When an O atom (neighbours Ga at 1.85 Å (which has 4 O), Ga at 1.90 Å (4 O), In at 2.16 Å (6 O)) in a-InGaZnO4 (low density, 5.53 g/cc) (defect-free, quenched sample 2, 1 eV broadening, energy scale calibrated to ZnO's measured peak) is calculated with r2SCAN with half a core hole (remark: not checked against measurements; a learned potential made the glass), the O K-edge XAS peak cross-section (1st of 4 peaks) is 1.27 Mb, the O K-edge XANES peak height (absolute cross section, 2nd of 4 peaks) is 1.28 Mb, the O K-edge absorption cross section at the 3rd of 4 peaks is 0.91 Mb and the O K-edge XAS peak cross-section (peak 4 of 4) is 0.47 Mb. When an O atom (of a hydroxyl; neighbours In at 2.24 Å (which has 5 O), In at 2.29 Å (6 O), In at 2.34 Å (6 O); H at 0.974 Å; 0.97 Å from the defect) at interstitial H (charge +1; as a hydroxyl; nearest metals In at 2.6 Å, In at 2.7 Å, In at 2.8 Å, Ga at 3.0 Å and In at 3.2 Å) in amorphous In-Ga-Zn oxide (In:Ga:Zn = 10:1:1) (1 eV broadening, energy scale calibrated to ZnO's measured peak) is calculated with r2SCAN with a full core hole (remark: not checked against measurements; a learned potential made the glass), the O K-edge XAS peak cross-section (1st of 2 peaks) is 1.91 Mb and the O K-edge XANES peak height (absolute cross section, 2nd of 2 peaks) is 0.63 Mb. We ran LAK with a full core hole on r2SCAN geometries on an O atom (neighbours Zn at 1.94 Å (which has 4 O), Zn at 1.98 Å (4 O), Zn at 2.01 Å (4 O), In at 2.28 Å (6 O)) in amorphous In-Ga-Zn-O (In:Ga:Zn = 5:1:3) (defect-free, quenched sample 2, rearranged to a lower form, 1 eV broadening, energy scale calibrated to ZnO's measured peak) (remark: not checked against measurements; a learned potential made the glass) and found that its O K-edge XAS peak cross-section (1st of 3 peaks) is 0.93 Mb, its O K-edge XANES peak height (absolute cross section, 2nd of 3 peaks) is 0.90 Mb and its O K-edge absorption cross section at the 3rd of 3 peaks is 0.54 Mb. We ran LAK with a full core hole on r2SCAN geometries on an O atom (neighbours Ga at 1.89 Å (which has 4 O), Zn at 2.04 Å (4 O), In at 2.13 Å (6 O), In at 2.44 Å (6 O)) in amorphous In-Ga-Zn-O (In:Ga:Zn = 5:1:6) (defect-free, quenched sample 1, 1 eV broadening, energy scale calibrated to ZnO's measured peak) (remark: not checked against measurements; a learned potential made the glass) and found that its O K-edge XAS peak cross-section (1st of 3 peaks) is 1.01 Mb, its O K-edge XANES peak height (absolute cross section, 2nd of 3 peaks) is 0.90 Mb and its O K-edge absorption cross section at the 3rd of 3 peaks is 0.37 Mb. When an O atom (neighbours Ga at 1.85 Å (which has 4 O), In at 2.09 Å (6 O), In at 2.10 Å (6 O)) in amorphous In-Ga-Zn-O (In:Ga:Zn = 3:1:1) (defect-free, quenched sample 1, 1 eV broadening, energy scale calibrated to ZnO's measured peak) is calculated with r2SCAN with a full core hole (remark: not checked against measurements; a learned potential made the glass), the O K-edge XAS peak cross-section (1st of 3 peaks) is 0.83 Mb, the O K-edge XANES peak height (absolute cross section, 2nd of 3 peaks) is 1.05 Mb and the O K-edge absorption cross section at the 3rd of 3 peaks is 0.31 Mb. When an O atom (neighbours Zn at 1.94 Å (which has 4 O), Zn at 2.02 Å (4 O), Zn at 2.05 Å (4 O), In at 2.14 Å (6 O)) in amorphous In-Ga-Zn-O (In:Ga:Zn = 1:1:2) (defect-free, quenched sample 4, 1 eV broadening, energy scale calibrated to ZnO's measured peak) is calculated with r2SCAN with a full core hole (remark: not checked against measurements; a learned potential made the glass), the O K-edge XAS peak cross-section (1st of 3 peaks) is 1.33 Mb, the O K-edge XANES peak height (absolute cross section, 2nd of 3 peaks) is 0.68 Mb and the O K-edge absorption cross section at the 3rd of 3 peaks is 0.61 Mb. When an O atom (neighbours Ga at 1.85 Å (which has 5 O), Zn at 1.91 Å (4 O), In at 2.13 Å (7 O)) in amorphous In-Ga-Zn-O (In:Ga:Zn = 1:2:1) (defect-free, quenched sample 2, 1 eV broadening, energy scale calibrated to ZnO's measured peak) is calculated with r2SCAN with a full core hole (remark: not checked against measurements; a learned potential made the glass), the O K-edge XAS peak cross-section (1st of 4 peaks) is 1.22 Mb, the O K-edge XANES peak height (absolute cross section, 2nd of 4 peaks) is 0.80 Mb, the O K-edge absorption cross section at the 3rd of 4 peaks is 0.60 Mb and the O K-edge XAS peak cross-section (peak 4 of 4) is 0.47 Mb. When an O atom (neighbours Zn at 1.89 Å (which has 4 O), Zn at 1.99 Å (5 O), In at 2.15 Å (5 O), In at 2.39 Å (4 O); 3.57 Å from the defect) at an O vacancy (charge 0; the missing O was bonded to 2 In and 1 Ga; nearest metals In at 1.7 Å, In at 1.9 Å, Ga at 2.3 Å, In at 3.3 Å and In at 3.7 Å) in amorphous In-Ga-Zn oxide (In:Ga:Zn = 3:1:2) (1 eV broadening, energy scale calibrated to ZnO's measured peak) is calculated with r2SCAN with half a core hole (remark: not checked against measurements; a learned potential made the glass; it may ionize in a larger cell), the O K-edge XAS peak cross-section (1st of 4 peaks) is 1.24 Mb, the O K-edge XANES peak height (absolute cross section, 2nd of 4 peaks) is 0.66 Mb, the O K-edge absorption cross section at the 3rd of 4 peaks is 0.67 Mb and the O K-edge XAS peak cross-section (peak 4 of 4) is 0.45 Mb.